First-principles data

potassium palladium selenide KPdSe (space group P2₁/c, monoclinic) | r2SCAN | density ρ 4.53 g/cm³ | energy relative to competing phases 92 meV/atom | cohesion energy 3.28 eV per atom
yttrium tin nitride Y₃SnN (space group P6₃/mmc, hexagonal), (213̄0) surface | r2SCAN | WF 3.55 eV
B82-Zr₂Al, (112̄0) surface | r2SCAN | WF 4.14 eV
neodymium thorium ruthenium oxide Nd₇ThRu₈O₂₄ (space group Pm, monoclinic), metal: Mg | r2SCAN | reduction potential vs. Mg 2.08 V | specific capacity for the first step of reduction by magnesium 115 mAh/g
LiThNH₂ (space group P4/mmm, tetragonal) | r2SCAN | density ρ 8.25 g/cm³ | cohesion energy 4.28 eV per atom | density of states at the Fermi energy 0.027 per eV per atom
Li-Ni-Ga compound LiNi₂Ga₃ (space group P4/mmm, tetragonal) | r2SCAN | bulk modulus 108 GPa
KSr2Hf2TiON5 (space group P4/nmm) | HSE06 | computed energy band gap 2.10 eV
tricalcium tungstate (Ca₃WO₆) (space group R3, rhombohedral), gap: HSE06, wavelength: 589, thickness: 500 | r2SCAN with independent particles and HSE06's gap, at long wavelengths | static refractive index in the independent-particle approximation 1.97 | static birefringence Δn (IPA) 0.021
rubidium copper selenide RbCuSe (space group Cmcm, orthorhombic) | r2SCAN+rVV10 | computed smallest direct gap 1.78 eV
Ti₃O₂N₂ (space group R3̄m, rhombohedral), (0001) surface | r2SCAN | γ_surf 0.04 J m⁻²
PdAuTl3 (space group P3m1), (11-20) surface, slab: large | r2SCAN | DFT-r2SCAN adsorption energy of atomic hydrogen 0.15 eV | CO adsorption energy using the regularized-restored SCAN (r²SCAN) functional -0.70 eV | r2SCAN adsorption energy of H relative to that of CO 0.85 eV
yttrium magnesium telluride Y₂MgTe₄ (space group R3̄m, rhombohedral) | r2SCAN+rVV10 | shear modulus G 19 GPa | modulus of elasticity in tension 46 GPa
La2PdGa (space group Pmma) | r2SCAN | maximum local moment m_max 0.06 μB | magnetization 0.03 T | absolute value of the spin polarization at EF 1 %
AlB2-type gadolinium diboride, (112̄1) surface | r2SCAN | WF 2.51 eV
nickel copper germanide Ni₇CuGe₄ (space group Pm, monoclinic) | r2SCAN | bulk modulus 180 GPa
CuZnAl₂GeSi₂BN₈ (space group Pc, monoclinic) | HSE06 | computed energy band gap 3.76 eV
spinel silicon nitride | r2SCAN+rVV10 | density ρ 4.05 g/cm³ | energy relative to competing phases 136 meV/atom | cohesion energy 6.01 eV per atom; vs experiment: density = 4.012 g/cm³ (γ (cubic spinel), polycrystal); Si3N4 (hexagonal): cohesive energy = 5.93 eV per atom (atomization energy from thermochemical data at 298 K)
potassium bismuth oxide KBiO₂ (space group C2/c, monoclinic) | evGW0 from r2SCAN | minimum direct band gap (evGW0) 3.60 eV
Ti7TcO16 (space group P21/m) | r2SCAN | E_form -3.10 eV per atom
aluminum monoselenide (AlSe) (space group P6₃/mmc, hexagonal) | HSE06+D3 | E_form -0.78 eV per atom
barium vanadium oxide BaVO₃ (space group P4/mbm, tetragonal) | HSE06 | E_form -2.83 eV per atom
Ti17Si7 (space group I422) | r2SCAN | E_form -0.57 eV per atom
La11Cr4ThN20 (space group P4) | r2SCAN | E_form -1.42 eV per atom
titanium hydride Ti₃H (space group P3̄m1, trigonal), (0001) surface | RPBE | oxygen adsorption energy calculated with the RPBE functional -1.06 eV | H₂O adsorption energy (RPBE) -0.05 eV | RPBE adsorption energy difference ΔE_O − ΔE_H₂O -1.01 eV